Calculated properties

Within optB88-vdW//rev-vdW-DF2, the dissociation of adsorbed NbF<sub>5</sub> into adsorbed NbF<sub>4</sub> and adsorbed F on the Si-terminated (10-12) surface of NbSi<sub>2</sub> precovered with 13.7 F per nm² (in-plane cell area 1.53 nm²) (remark: the same calculation in rev-vdW-DF2 missed its lab check on clean surfaces' barriers; the surface itself rearranges; the layer rearranges into a higher form than its reference, and a lower one may exist; may include a further rebuilding of the surface; no saddle, and the path may rise further) is found to have an apparent activation energy along the proposed path, relative to the reactant in the gas phase of 2.07 eV.

interstitial H in amorphous In-Al-Zn-O with an In:Al:Zn atomic ratio of 3:1:2 (154-atom supercell, sample 3) was studied in HSE06 (remark: a learned potential made the glass; the activation energy is too high, to judge by measurements on In-Ga-Zn oxides), where its percolation barrier for migration, referenced to the deepest site, charge +1 equals 1.55 eV.

Within HSE06, the O interstitial near the SiO<sub>2</sub>/4H-SiC(1-100) interface (1.8 Å into the 4H-SiC from interface 2, bonded to 1 C + 1 Si at charge +2, bonded to 3 Si at charge -2, Fermi level at the VBM of 4H-SiC, against O2 molecules) (remark: one site in one model; not checked against measurements) is found to have a ΔH<sub>f</sub> (q = +2) of -0.34 eV, a ΔH<sub>f</sub> (q = +1) of -0.82 eV and a ΔH<sub>f</sub> (q = -2) of 5.79 eV.

Within r2SCAN with semicore states, an O atom (bonded to 2 In, 1 Ga and 1 Zn at 1.95 to 2.24 Å) in amorphous In-Ga-Zn oxide (In:Ga:Zn = 1:2:1) (defect-free, quenched sample 7) (remark: such values missed their lab check; a learned potential made the glass) is found to have a ¹⁷O QCC (C_Q) of -1.04 MHz.

A Fe dopant on a Si site (FeSi) in 3C-carborundum (F-43m) (3C polytype, charge +2, spin 1, about Td symmetry, nucleus: Si with 4 C at 1.88 to 1.90 Å, 6.17 Å from the atom with the most spin, mean of 12 alike) was studied in HSE06 (remark: may be spin-contaminated; the isotropic part lacks core polarization), where its smallest-magnitude principal value of the ²⁹Si hyperfine tensor equals -0.92 MHz, its intermediate-magnitude principal value of the ²⁹Si hyperfine tensor equals -1.23 MHz and its largest-magnitude principal value of the ²⁹Si hyperfine tensor equals -1.26 MHz.

Within ωB97M-V without VV10//ωB97X-D3(BJ), gaseous LaCl2(OEt) (name: dichloro(ethoxo)lanthanum) is found to have a permanent dipole moment of 4.22 D.

the reaction Cu(hfac)* → Cu(CF3C(O)CC(CF3)O)* + H* on Al/Cu-terminated η2-CuAl(001) (axes b < c < a) (hfac: hexafluoroacetylacetonate) was studied in optB88-vdW//rev-vdW-DF2 (remark: the same calculation in rev-vdW-DF2 missed its lab check; the barrier may be too low, as DFT didn't follow the whole path; a much lower path may exist), where its E<sub>a</sub> from the adsorbed reactant equals 1.77 eV.

Within HSE06 on r2SCAN geometries, an In atom (bonded to 5 O; to 6 O without the defect; 3.66 Å from the defect) at interstitial H (charge -1; as H on metal; nearest metals In at 1.8 Å, In at 2.8 Å, Zn at 2.9 Å, Ga at 3.2 Å and In at 3.2 Å) in amorphous In-Ga-Zn oxide (In:Ga:Zn = 10:1:1) (remark: such values missed their lab check, which had only other elements; a learned potential made the glass; usually not the lowest form at this charge; includes a lasting rearrangement of the glass) is found to have a ¹¹⁵In quadrupolar coupling constant C_Q of -230 MHz.

Within r2SCAN, a Ga atom (bonded to 5 O; 3.13 Å from the defect) at an O vacancy (charge +2; the missing O was bonded to 1 In, 1 Ga and 1 Zn; nearest metals Ga at 2.0 Å, Zn at 2.3 Å, In at 2.8 Å, Ga at 3.1 Å and Zn at 3.1 Å) in a-InGaZnO (In:Ga:Zn = 1:4:1) (remark: such values missed their lab check; a learned potential made the glass; includes a lasting rearrangement of the glass) is found to have a ⁷¹Ga C_Q of 16.3 MHz and an asymmetry parameter η of the electric field gradient tensor of 0.50.

An O atom (bonded to 2 In and 1 Ga; 3.25 Å from the defect) at an O vacancy with one H 3.5 Å away (charge -1; as H on metal; the missing O was bonded to 1 In, 1 Ga and 1 Zn; the metals nearest to the vacant site are Zn at 1.7 Å, In at 1.9 Å, In at 2.4 Å, Zn at 3.3 Å and In at 3.4 Å) in a-InGaZnO (In:Ga:Zn = 2:1:2) was studied in LAK on r2SCAN geometries (remark: such values missed their lab check; a learned potential made the glass; it may ionize in a larger cell; metals trap two of the electrons, and in HSE06 such forms are almost never as stable as charge +1), where its ¹⁷O QCC (C_Q) equals 4.49 MHz.

atomic I adsorbed on Ru/Si-terminated CsCl-type RuSi(110) precovered with 16.5 Ru per nm² (in-plane cell area 0.97 nm²) was studied in rev-vdW-DF2 (remark: the program warned about an electronic state), where its shortest I-Ru distance (adsorbate I, surface Ru) equals 2.65 Å.

Within r2SCAN, a N–vacancy defect pair (NO–VO) in beta-gallia (C2/m) (3-fold Ga-coordinated O site (mean distance 1.91 Å) and 4-fold Ga-coordinated O site (mean distance 2.01 Å), total magnetic moment 0 μB for q = +1 and 1 μB for q = 0, metastable configuration for q = +1) (remark: one charge is never the lowest (negative U); from an extrapolated curve; such values missed their lab check) is found to have a structural relaxation energy of the q = 0 state from the atomic positions of the q = +1 state of 2.52 eV.

Ru on Ge's site in rutile GeO2 (P42/mnm) (charge 0, spin 1, about D2h symmetry, nucleus: Ge with 6 O at 1.86 to 1.92 Å, 2.91 Å from the atom with the most spin, mean of 2 alike) was studied in PBEsol on HSE06 geometries, where its germanium-73 quadrupole coupling constant (QCC) equals -20.9 MHz and its local spin population from Voronoi analysis equals -0.002 electrons.

The reaction O(surface) + F2(g) → 2 F(surface) + 1/2 O2(g) on (0001) face of hexagonal La<sub>2</sub>O<sub>3</sub>, initially bare, after each of 0.8 O per nm² is replaced by 2 F (surface area of 1.20 nm² per cell) was studied in RPBE//r2SCAN+rVV10 (remark: not checked against measurements), where its avg. reaction energy, zero to current coverage equals -4.93 eV.

Within LAK on r2SCAN geometries, an In atom (bonded to 6 O at 2.08 to 2.41 Å) in amorphous In-Ga mixed oxide with a molar In-to-Ga ratio of 2:1 (no defects, quench #7) (remark: such values missed their lab check, which had only other elements; a learned potential made the glass) is found to have a ¹¹⁵In quadrupolar coupling constant C_Q of -221 MHz.

near-interface Si dangling bond (back bonds: 2 Si, 1 O) in HfSiO<sub>4</sub> on Si(001) (0.6 Å into the Si from interface 2, the lower (001) face of Si against HfSiO4, total charge 0, reaction: Si• + H2S → Si-SH + H) was studied in HISS (remark: one path at one site in one model; the bonds that change differ from those named; the released atom ends up bonded, not free; not checked against measurements), where its activation energy for the reverse reaction, E<sub>a</sub>,r equals 1.04 eV.

Within r2SCAN molecular dynamics, the recoil ejection of GeCl from the surface of Si0.5Ge0.5(100)-(2×1), with one Cl on each dimer atom (kick along the outward normal to the group GeCl as a whole, which has 3 Ge-Si bonds to the surface and whose Ge lies 2.09 Å below the highest atom, 1.22 nm² cell at 0 K, one trajectory after a recoil of 7.903 eV) is found to have a displacement of the most displaced slab atom as the departing GeCl clears the surface of 1.40 Å.

A Ni dopant on an Y site (NiY) in cubic yttrium(III) oxide (charge 0, spin 1/2, on the Y site with 6 O at a mean 2.28 Å, about Ci symmetry, nucleus: Ni with 4 O at 2.00 Å, part of the defect and with the most spin) was studied in r2SCAN on HSE06 geometries (remark: transition-metal guests' couplings missed their lab check; much of the isotropic part may be the PAW potential's error; the orbital term is left out, and may be large), where its isotropic component of the nickel-61 hyperfine tensor equals 4.95 MHz.

Within harmonic transition-state theory on r2SCAN+rVV10//rev-vdW-DF2, the reaction CoCp(CO)2* → CoCp(CO)* + CO* on Co/Si-terminated CoSi(100) precovered with 6.4 Cl per nm² (in-plane cell area 1.56 nm²) (remark: the same calculation in rev-vdW-DF2 missed its lab check on clean surfaces' barriers; the surface itself rearranges; the energy of spin polarization is rev-vdW-DF2's; the layer rearranges into a higher form than its reference, and a lower one may exist; the barrier may be too high, as the path starts above the reactants' lowest state; the slab's lower magnetic state isn't used; may be too fast, as any rise to the separated fragments isn't counted) is found to have a base-10 logarithm of the forward reaction rate constant in s⁻¹ at 200 °C of 3.2, a base-10 logarithm of the forward reaction rate constant in s⁻¹ at 300 °C of 4.9 and a base-10 logarithm of the forward reaction rate constant in s⁻¹ at 400 °C of 6.1.

the aqueous cleavage of the Si-N bond of Si(NH2)2(OH)-NH2 (a cluster model of silicon nitride) by water (helped by NH3) (3 further explicit waters, etchant at 1 mol/L, an alternative to the lowest path found, associative path) was studied in DLPNO-CCSD(T)/CBS//B3LYP-D4 plus ωB97M-V/SMD solvation (remark: this method missed its lab check; ωB97M-V's Si-N barriers are far below those from measured etch rates), where its ΔG‡ at 25 °C (maximum rise in G from the reactants or any prior minimum) equals 69.2 kJ/mol.

The etch step (*NH)SiF2(CH3) + HF(g) + NH3(g) → *NH2 + NH3(g) + SiF3(CH3)(g) (HF breaking the last Si-N back bond, with NH3 as the proton's relay) on α-cristobalite SiO2(101) with 4.9 single silanols per nm² (1.63 nm² cell) was studied in transition-state theory on r2SCAN+rVV10 (remark: this method missed its lab check on barriers; a lower path may exist; a proton is already shared or passed in the adsorbed state; the products lie above the transition state), where its base-10 logarithm of the first-order rate constant in s⁻¹ for reaction of the adsorbed reactant at 25 °C equals 4.5, its base-10 logarithm of the first-order rate constant in s⁻¹ for reaction of the adsorbed reactant at 250 °C equals 8.4 and its base-10 logarithm of the first-order rate constant in s⁻¹ for reaction of the adsorbed reactant at 600 °C equals 10.5.

Within HSE06, Cu on Dy's site in cubic Dy2O3 (on the 8a site with 6 O neighbours at a mean 2.28 Å) (remark: less sure for a partly filled d or f shell; a charge may not be stable; the host's gap may be too narrow; this method missed its lab check) is found to have a donor level (1+/0) above E<sub>v</sub> of 0.51 eV and a donor level (1+/0) below E<sub>c</sub> of 4.96 eV.

Si2H6 adsorbed on Si-terminated MnP-type RhSi(011) (axes b < a < c) precovered with 4.4 PF3 per nm² (in-plane cell area 1.58 nm²) was studied in r2SCAN+rVV10//rev-vdW-DF2 (remark: the same calculation in rev-vdW-DF2 missed its lab check on clean surfaces; an adsorbed state may be short-lived; it binds differently on the clean surface), where its ΔE<sub>ads</sub> relative to the clean surface (positive = weaker adsorption) equals 0.70 eV.

Within r2SCAN, an O atom (bonded to 1 In and 3 Zn; 3.10 Å from the defect) at interstitial H (charge +1; as a hydroxyl; nearest metals Zn at 2.3 Å, Zn at 2.4 Å, Zn at 2.5 Å, Zn at 2.8 Å and In at 3.3 Å) in amorphous In-Zn oxide (In:Zn = 1:3) (remark: such values missed their lab check; a learned potential made the glass; includes a lasting rearrangement of the glass) is found to have a ¹⁷O QCC (C_Q) of 2.34 MHz and an asymmetry parameter η of the electric field gradient tensor of 0.30.

C bound to the Mo vacancy in molybdenum monophosphide (P-6m2) was studied in PBEsol on rescaled r2SCAN geometries (remark: not checked against measurements), where its common logarithm of the vacancy content per matrix atom that puts half of the C in C–vacancy complexes at 100 °C equals -22.8, its common logarithm of the vacancy content per matrix atom that puts half of the C in C–vacancy complexes at 400 °C equals -12.7 and its common logarithm of the vacancy content per matrix atom that puts half of the C in C–vacancy complexes at 800 °C equals -8.1.

Within r2SCAN, an H atom (neighbours Zn at 1.57 Å (which has 3 O), Zn at 1.85 Å (3 O); nearest O at 2.46 and 2.49 Å) at interstitial H (charge -1; as H on metal; nearest metals Zn at 1.6 Å, Zn at 1.8 Å, Ga at 2.5 Å, Zn at 3.1 Å and In at 3.2 Å) in a-InGaZnO (In:Ga:Zn = 1:3:6) (remark: such values missed their lab check, which had only other elements; a learned potential made the glass; usually not the lowest form at this charge) is found to have a ²H quadrupole coupling C_Q (eQV_zz/h) of 0.066 MHz and an asymmetry parameter η of the electric field gradient tensor of 0.34.

Sn(NMe2)4 adsorbed on hydroxylated wurtzite ZnO(10-10), with 3.0 terminal OH, 3.0 bridging OH and 3.0 H2O per nm² (coverage 0.75 per nm², reacted: SnC8H25N4 (with H from the surface, on O)) was studied in r2SCAN+rVV10 (remark: not checked against measurements; other products may be lower), where its reactive adsorption energy from the gas (negative if exothermic) equals -1.64 eV.

Within ωB97X-D3(BJ), the reactant-side complex (gas-phase protolysis, Hf(OH)<sub>3</sub>Cl + H<sub>2</sub>O → Hf(OH)<sub>4</sub> + HCl) (singlet spin state) is found to have a r(Hf–Cl) of the scissile bond of 2.42 Å, a Hf–Cl Mayer BO (bond cleaved in the reaction) of 0.91, a r(H–O) of the scissile bond of 0.97 Å, a H–O Mayer BO (bond cleaved in the reaction) of 0.95, a d(Hf–O) for the bond formed by the reaction of 2.40 Å and a Mayer bond index of the Hf-O bond that the reaction creates of 0.31.

Within r2SCAN, an extra Ni atom in porous OSG (SiCOH) with CH3:Si = 2:3 (q = 0, mean over supercells) (remark: not checked against measurements; the glass is a bond-switching model; a saddle is unconfirmed) is found to have an overall barrier to travel 10 Å from the most stable position of 1.53 eV.

A hydroxyl's O at interstitial H (charge +1) in amorphous phase of InGaZnO<sub>4</sub> (270 K/ps quench) was studied in LAK with a full core hole on r2SCAN geometries (remark: such values missed their lab check; a learned potential made the glass; some sites include a lasting rearrangement of the glass), where its mean O K-edge absorption centroid energy of the 7 O atoms bonded to 2 In and 1 Zn (window 528–548 eV, broadening 1 eV, energy scale calibrated to the measured peak of ZnO) equals 539.22 eV, its mean O K-edge absorption centroid energy of the 4 O atoms bonded to 1 In and 1 Ga (window 528–548 eV, broadening 1 eV, energy scale calibrated to the measured peak of ZnO) equals 539.31 eV, its centroid of the O K-edge X-ray absorption spectrum between 528 and 548 eV, broadened by 1 eV, aligned to the experimental peak of ZnO and averaged over the 6 sites where O is coordinated by 1 In, 1 Ga and 1 Zn equals 539.61 eV, its mean O K-edge absorption centroid energy of the 6 O atoms bonded to 1 In and 2 Zn (window 528–548 eV, broadening 1 eV, energy scale calibrated to the measured peak of ZnO) equals 539.36 eV, its O K-edge onset shift relative to the same atom without the defect, averaged over 36 sites equals 1.95 eV and its ΔE<sub>onset</sub> (O K-edge XAS, same atom with defect minus without, min over 36 sites) equals 1.08 eV.

Within ωB97M-V//r2SCAN+rVV10, the reaction Ni(CO)4 → Ni(CO)3* + CO (neutral ligand's displacement) on β-Si3N4(0001) with 6.0 NH2 and 6.0 NH per nm² (1.50 nm² cell) (remark: not checked against measurements) is found to have a forward reaction barrier from the adsorbed state of 0.91 eV, a transition-state energy relative to the separated reactants of 0.49 eV, a reverse barrier height with respect to the products in their adsorbed state of 0.26 eV and an overall kinetic barrier for reaction and desorption (largest cumulative climb between any state and a later one) of 0.91 eV.

an O vacancy near the interface of HfO2 on GaN(0001) (1.9 Å into the amorphous HfO2 from interface 2, the N face, (000-1), of GaN against HfO2, at a site bonded to 2 Hf) was studied in HSE06 (remark: one site in one model; one charge is only metastable; this method missed its lab check; includes rebonding), where its E<sub>T</sub>,vert(0→+1) − E<sub>V</sub>(GaN) equals 2.43 eV, its E<sub>rel</sub> (q: 0 → +1, after the vertical transition) equals 0.94 eV and its mass-weighted structural difference between the equilibrium geometries in charge states +1 and 0 equals 9.5 amu^½ Å.